DFT results

When intact adsorbed OH on structurally distorted (100)-oriented cubic TaN with a bare surface (surface coverage 0.65 nm⁻²) is calculated with r2SCAN on r2SCAN+rVV10 geometries (remark: the thin slab distorts; the surface is metastable, as it has a lower form), the work function after adsorption is 3.33 eV.